α-quartz SiO2 in P3221, interstitial Si, charge +3, spin 1/2, about C1 symmetry, nucleus: O with 2 Si at 1.62 to 1.65 Å, 2.53 Å from the atom with the most spin by HSE06 hybrid DFT (remark: this charge is never the stable one) -> local p-channel spin population (PAW-sphere projection) 0.061 electrons
Pca2_1 Hf₀.₅Zr₀.₅O₂ (011) slab in vacuum (12 cation layers), c as the polar axis, Hf and Zr alternating plane by plane, 37 Å² slab cell with 1 × (F replacing O on its negative face plus F⁻ added on its positive face) by r²SCAN+rVV10 (remark: not checked against measurements) -> CN_eff (cation layer 7 from the polarization's positive face) 6.8, CN_eff (cation layer 8 from the polarization's positive face) 6.8, CN_eff (cation layer 9 from the polarization's positive face) 6.8, CN_eff (cation layer 10 from the polarization's positive face) 6.7, CN_eff (cation layer 11 from the polarization's positive face) 6.8, CN_eff (cation layer 12 from the polarization's positive face) 5.3
monoclinic O₂Zr in P2₁/c, no. 14, O-O pair (Oᵢ–Oᵢ), charge -2, atom: O with 1 O at 1.44 Å and 4 Zr at 2.09 to 2.74 Å, part of the defect by PBEsol ΔSCF on r²SCAN geometries (remark: such values missed their lab check) -> O 1s core-level binding energy shift relative to the average over O sites in the perfect crystal 1.24 eV
bare Ru(0001) compared with β-Si₃N₄(0001) terminated by 6.0 OH and 6.0 NH groups per nm², initial uptake of bis(ethylcyclopentadienyl)ruthenium after the inhibitor butanal (100 Pa; a full layer wherever it stays), precursor pressure of 10 Pa by transition-state theory on r²SCAN+rVV10 (no better than guessing on published processes) (remark: this method missed its lab check on sticking probabilities; first steps on ideal surfaces, not a film's selectivity; the slab has a lower form; this approach missed its lab check on selectivity; uptake on Ru(0001) is rough) -> log10(rate on Ru(0001) / rate on hydroxylated Si₃N₄) at 150 °C 10.7, log10(rate on Ru(0001) / rate on hydroxylated Si₃N₄) at 250 °C 7.3, log10(rate on Ru(0001) / rate on hydroxylated Si₃N₄) at 350 °C 5.1